Calculated properties

PBEsol predicts that GaAl6As5Sb2 in R3m (+1.6% biaxial strain in the (0001) plane) has a strain energy E_s of 5.248 meV per atom and a ⟨σ_∥⟩ (tension positive) of 2.109 GPa. PET-OMat-S (machine-learned potential) predicts that rhombohedral graphite (carbon) (initially R-3m, polymorph 2) (remark: doubtful: it includes the strain energy of another functional's geometry) has a relative energy E_rel (reference: P63/mmc structure) of -1.13 meV per atom. HSE06@PBE gives Zr3GeO8 in I-42m (+2.4% equibiaxial strain in (001)) a calculated smallest valence-to-conduction band gap at the same k-point of 5.928 eV. LDA predicts that TaSbO5 in I4mm (remark: doubtful) has a hole conductivity effective mass (directional harmonic mean) of 1.470 m0.